According to r2SCAN+rVV10, a surface Al atom (bonded to 6 Al, and to N of the adsorbate; 0.4 Å above the adsorbate-free surface's top heavy atom) beside intact adsorbed pyridine on adsorbate-free Al (111) facet (0.91 nm⁻² coverage) has a shortest Al–Al bond of 2.85 Å, a max. Al-Al bond distance of 2.86 Å and a r(Al_surf–N_ads) of 2.08 Å.